DFT results

According to RPBE//r²SCAN+rVV10, OH-covered amorphous HfO₂ (6.7 nm⁻²) at a HCl coverage of 6.7 nm⁻² (1.20 nm² surface cell) (remark: a rebuilt layer, which a real surface needn't reach; one patch of a glass that a learned potential made) has a shift of the vacuum level from the unmodified surface, relative to the potential deep in the slab of 1.56 eV. At the r²SCAN+rVV10 level, AlN(0001), with NH2 on three in four of the top Al atoms and NH3 on the rest, after replacing 9.0 NH2 per nm² by Br (1.00 nm² cell) (remark: a rebuilt layer, which a real surface needn't reach; the polar slab has an unscreened field) shows a shift of the vacuum level from the unmodified surface, relative to the potential deep in the slab of 2.53 eV.